CdBi2S4 (space group R-3m), -0.75% uniaxial strain along [1-100] / HSE06+D3 / average strain perpendicular to the loading direction 0.248 %
C2H2N2S2 (space group Pbca), at 1.5 GPa / CHGNet 0.3.0+D3(BJ) (machine-learned potential) (remark: doubtful: it relaxed to a cell whose proportions differ from the given one's by over 8%) / lowest ω_opt(Γ) (< 0 if imaginary) 19.07 cm⁻¹